Compound & Method & Remark & Exchange rate per path with a surface atom at 25 °C [s⁻¹] & Exchange rate per path with a surface atom at 100 °C [s⁻¹] & Exchange rate per path with a surface atom at 250 °C [s⁻¹] & Exchange rate per path with a surface atom at 400 °C [s⁻¹] \\
\hline
single Cu adatom on the Mo(110) surface whose outermost layer is one-quarter Ga & transition-state theory on r2SCAN+rVV10 & not checked against measurements; the added element's arrangement is assumed; the prefactor is assumed, and may be tenfold off & 0.00011 & 0.19 & 900 & 98000 \\